## a-SiO2 (4.1 OH/nm²), RuO4 adsorbed on a full inhibitor layer of benzotriazole (bound by benzotriazole + OH* → C6H4N3* + H2O; 2.1 per nm²), at a gas pressure of 10 Pa, in a 1.45 nm² simulation cell
transition-state theory on optB88-vdW//r2SCAN+rVV10 results
remark: not checked against measurements; one patch of a glass that a learned potential made; the slab has a lower form; with estimated vibrations
log10 of the equilibrium fractional coverage by the intact molecule, ignoring reactions (250 °C): -5.2

## a-Si3N4 slab terminated by NH2 (4.3 nm⁻²) and NH (4.3 nm⁻²), (cyclopentadienyl)tris(dimethylamido)hafnium adsorbed on a full inhibitor layer of butanoic acid (bound by nPrCOOH + NH2* → C4H7O2* + NH3; 4.3 per nm²), at a gas pressure of 10 Pa, in a 1.16 nm² simulation cell
transition-state theory on r2SCAN+rVV10 results
remark: not checked against measurements; one patch of a glass that a learned potential made; the slab has a lower form; with estimated vibrations
log10 of the equilibrium fractional coverage by the intact molecule, ignoring reactions (250 °C): -7.6